DFT results

Formula	Symmetry	System	Functional	Density of states within about 0.4 eV of the Fermi level [states/eV per atom]
Mg2Ga	P31c	Cd substituting for Ga (site 1 of 2), 1 in 18	AM05	0.342